Calculated properties

[rMS-RPBEl] tetragonal BaCl₄Fr₂ (I4/mmm): formation enthalpy = -2.17 eV per atom
[r²SCAN+rVV10] CaY2GeO6 (R-3): formation enthalpy = -3.17 eV per atom
[PET-MAD-S 1.6 (machine-learned potential)] cubic Pd₇Zn (Fm3̄m): formation enthalpy = -0.19 eV per atom
[rVV10] orthorhombic aluminum monosulfide (AlS) (Fmm2): formation enthalpy = -1.03 eV per atom
[PET-MAD-S 1.6 (machine-learned potential)] trigonal B₂GeMo₆ (P312): formation enthalpy = 0.19 eV per atom
[DFT (r2SCAN)] rhombohedral AgAuF₆ (R3̄): formation enthalpy = -1.20 eV per atom
[DFT (PBEsol)] rhombohedral HfO₆TiZn₂ (R3): formation enthalpy = -2.53 eV per atom
[PET-OMat-S (machine-learned potential)] orthorhombic CaLaZn₄ (Imm2): formation enthalpy = -0.34 eV per atom
[BLYP] monoclinic Cl₅F₃Pd₂ (Cm) (remark: doubtful: it includes the strain energy of another functional's geometry): formation enthalpy = -0.56 eV per atom
[MACE-MPA-0+D3(BJ) (machine-learned potential)] triclinic Ca₃Ga₄O₁₀Pb (P1): formation enthalpy = -2.38 eV per atom
[DFT (r2SCAN)] trigonal Ge₃S₂Se₄Sn₃ (P3̄m1): formation enthalpy = -0.25 eV per atom
[GAM] rhombohedral AlGa₅InSb₇ (R3m): formation enthalpy = -0.07 eV per atom
[hybrid DFT (HSE06)] Y2PdN2 (I4/mmm) (remark: doubtful: it includes the strain energy of another functional's geometry): formation enthalpy = -1.52 eV per atom
[SevenNet-0 (machine-learned potential)] BiNbO4 (I41/a): formation enthalpy = -2.09 eV per atom
[SevenNet-l3i5 (machine-learned potential)] triclinic GePb₃Sn₂Te₆ (P1): formation enthalpy = -0.31 eV per atom
[DFT (r2SCAN)] cubic MgOSe (P2₁3): formation enthalpy = -1.44 eV per atom